formula, symmetry, functional, remark, energy relative to the P6/mmm phase [meV atom⁻¹]
Zn2Sc, Cmmm, PET-MAD-S 1.6 (machine-learned potential), -, 1.61
VSn, R-3m, WC, doubtful: it includes the strain energy of another functional's geometry, 366.5
Cu2Ti, Cmcm, HSEsol, doubtful: it includes the strain energy of another functional's geometry, -25.54